When CuSnO3 in Pnma is calculated with r²SCAN, the softest optical mode frequency at q = 0 (negative if unstable) is -152.3 1/cm. When stannite Cu2ZnSiTe4 in I-42m (+1.2% biaxial strain in the (100) plane) is calculated with PET-OMat-S+D3(BJ) (machine-learned potential), the softest optical mode frequency at q = 0 (negative if unstable) is 48.00 1/cm. When YNaSTe in R3m is calculated with PET-MAD-S 1.6 (machine-learned potential), the softest optical mode frequency at q = 0 (negative if unstable) is 84.35 1/cm. When tetradymite-type Sb2SeTe2 in R-3m (at 4 GPa) is calculated with vdW-DF3-opt2, the softest optical mode frequency at q = 0 (negative if unstable) is 54.21 1/cm. When BiGa₂PO₈ in Cmmm, No. 65 is calculated with SevenNet-0 (machine-learned potential), the softest optical mode frequency at q = 0 (negative if unstable) is -190.7 1/cm. We ran MACE-MPA-0 (machine-learned potential) on GaInSc₂O₆ in P-3m1, No. 164 (uniaxial [0001] strain of -3%) and found that its softest optical mode frequency at q = 0 (negative if unstable) is 29.09 1/cm. We ran PET-MAD-S 1.6+D3(BJ) (machine-learned potential) on AlIn₂Sc₄N₇ in R3m, No. 160 and found that its softest optical mode frequency at q = 0 (negative if unstable) is 76.44 1/cm, its Tr(κL)/3 at 300 K is 8.790 W/m·K, its lattice thermal conductivity perpendicular to the c axis at 300 K is 9.667 W/m·K, its c-axis lattice thermal conductivity at 300 K is 7.037 W/m·K and its directionally averaged lattice thermal conductivity at 300 K without isotope scattering is 8.796 W/m·K. We ran r²SCAN on Zr₃Te₂Se in R32, No. 155 and found that its softest optical mode frequency at q = 0 (negative if unstable) is 113.4 1/cm. When Zn₃Si in Pmm2, No. 25 is calculated with PET-MAD-S 1.6 (machine-learned potential), the softest optical mode frequency at q = 0 (negative if unstable) is 36.81 1/cm. We ran r²SCAN on CdPb₃STe₃ in R3m, No. 160 and found that its softest optical mode frequency at q = 0 (negative if unstable) is 31.67 1/cm. When SrBaS₂O₈ in R-3, No. 148 (under 15 GPa) is calculated with r²SCAN, the softest optical mode frequency at q = 0 (negative if unstable) is -74.19 1/cm. We ran r²SCAN on AlLaSe₂ in P2₁, No. 4 (constrained to the LaGaSe₂ lattice) and found that its softest optical mode frequency at q = 0 (negative if unstable) is 71.60 1/cm. When TiP₂O₆F₂ in P-3m1, No. 164 ((0001) biaxial strain, ε = -0.75%) is calculated with HSE06+D3, the softest optical mode frequency at q = 0 (negative if unstable) is -76.69 1/cm. We ran PBEsol on MnK₂I₅Br in I4mm, No. 107 (constrained to the Rb₂MnI₅Br lattice) and found that its softest optical mode frequency at q = 0 (negative if unstable) is -26.76 1/cm. We ran PBEsol on LuInSe2 in R-3m and found that its softest optical mode frequency at q = 0 (negative if unstable) is 48.26 1/cm. When HfLaC in Pmmn, No. 59 is calculated with PBEsol, the softest optical mode frequency at q = 0 (negative if unstable) is 87.95 1/cm, the electron-phonon mass enhancement parameter λ is 0.466 and the mean free path of electrons at 300 K is 3.498 nm. When AlZn₃ in I4/mmm, No. 139 is calculated with PET-OMat-S (machine-learned potential), the softest optical mode frequency at q = 0 (negative if unstable) is 103.3 1/cm. When AuSr₂O₂Cl in R-3m, No. 166 (constrained to the Sr₂AuO₂Br lattice) is calculated with PBEsol, the softest optical mode frequency at q = 0 (negative if unstable) is 48.24 1/cm, the average ε∞ is 3.745, the long-wavelength refractive index n∞ averaged over polarisation directions is 1.935 and the birefringence Δn (ne − no) is -0.030. We ran PBEsol on AlGa₃P₂Sb₂ in P3m1, No. 156 (uniaxial ε_[11-20] = +2%, ε⊥ = 0) and found that its softest optical mode frequency at q = 0 (negative if unstable) is 39.53 1/cm. When BiFrBr₆ in R-3, No. 148 is calculated with PET-MAD-S 1.6 (machine-learned potential), the softest optical mode frequency at q = 0 (negative if unstable) is 35.82 1/cm. When PtGe₂ in Fm-3m, No. 225 is calculated with rev-vdW-DF2, the softest optical mode frequency at q = 0 (negative if unstable) is 151.8 1/cm. We ran r²SCAN on BiO₂ in C2/c, No. 15 (uniaxial [100] strain of -0.8%) and found that its softest optical mode frequency at q = 0 (negative if unstable) is 56.57 1/cm. When Cu₄Mg₃S₅Se₂ in R3m, No. 160 is calculated with MACE-MPA-0 (machine-learned potential), the softest optical mode frequency at q = 0 (negative if unstable) is 17.46 1/cm. We ran r²SCAN on AgBi₄LaS₈ in R3m, No. 160 (constrained to the LaIn₄AgS₈ lattice) and found that its softest optical mode frequency at q = 0 (negative if unstable) is -29.20 1/cm.